Calculated properties

[rev-vdW-DF2] Cl2 adsorbed on bare Cu(100), coverage 0.99 per nm², reacted: split into 2 × Cl (on Cu), 1 Cl-Cl bond opened: shortest bond from adsorbate Cl to surface Cu = 2.48 Å